{"compound": "vanadium and nitrogen co-doped monoclinic Hf0.5Zr0.5O2 (P21/c) with cation-site and anion-site dopant fractions of 12.5% and 6.25% respectively", "system": "stress-free, one quasi-random Hf14Zr14V4O60N4 cell", "method": "r²SCAN+rVV10", "mean atomic charge of V from Bader analysis [e]": 2.20, "mean atomic charge of Hf from Bader analysis [e]": 2.71, "mean atomic charge of Zr from Bader analysis [e]": 2.68, "mean atomic charge of O from Bader analysis [e]": -1.32, "mean atomic charge of N from Bader analysis [e]": -1.22}